{"compound": "Si: silicon with 3 Si removed, in charge state −2, structure 5c94c4", "method": "r²SCAN", "energy relative to the initial configuration [eV]": -1.44}